r2SCAN+rVV10 run on orthorhombic Ni3Pt6WMo2 (Cmmm) finished: E_form = -0.21 eV/atom